Computed values

- fluorite calcium fluoride, Ba incorporated on the Ca sublattice (BaCa): r2SCAN (remark: this charge state isn't settled) nearest-neighbour Ba–F distance, charge state +1 2.52 Å, off-centre displacement of the Ba atom at charge +1 0.05 Å